First-principles data

amorphous InGaZnO4 of low density (5.24 g/cm³), O atom (bonded to 3 In and 1 Zn; 3.10 Å from the defect) at an O vacancy holding one H (charge +1; as H on metal; the missing O was bonded to 1 In, 1 Ga and 1 Zn; nearest metals Ga at 1.5 Å, Zn at 2.4 Å, In at 3.3 Å, Zn at 3.4 Å and Zn at 3.4 Å) by LAK on r2SCAN geometries (remark: such values missed their lab check; a learned potential made the glass) => ¹⁷O C_Q 4.65 MHz